Calculated properties

1. reaction MoCp(CO)2(NO)(g) + 3 H2O(g) → Mo(s) + HCN(g) + 6 CO(g) + 5 H2(g): rev-vdW-DF2 (remark: this method missed its lab check, putting depositions too far uphill) electronic reaction energy 7.95 eV, reaction free energy with each gas at 1 bar (200 °C) 1.32 eV, reaction free energy with each gas at 1 bar (300 °C) 0.21 eV, reaction free energy with each gas at 1 bar (400 °C) -0.91 eV